## aminated monoclinic HfO₂(001) with surface densities of 3.8 bridging NH₂/nm² and 3.8 bridging OH/nm², band of the O-H stretch of hydrogen-bonded OH bonded to three Hf (one mode per cell) at the reacting site after the step N-H* + HfCl4 → N-HfCl3* + HCl, 1.1 nm² surface cell
r2SCAN+rVV10 results
remark: such values missed their lab check in r2SCAN+rVV10; the product may have lower forms; rough for a hydrogen-bonded group
anharmonic wavenumber ν̃_anh (Morse approximation): 3325 cm⁻¹

## GaN(10-10), with one NH2 on each top Ga and one H on each top N, band of the N-H stretch of weakly hydrogen-bonded NH bonded to three Ga (one mode per cell) at the reacting site after the step N-H* + SiMe3(NMe2) → N-SiMe3* + HNMe2, 1.0 nm² cell
r2SCAN+rVV10 results
remark: the product may have lower forms; rough for a hydrogen-bonded group
anharmonic wavenumber ν̃_anh (Morse approximation): 3234 cm⁻¹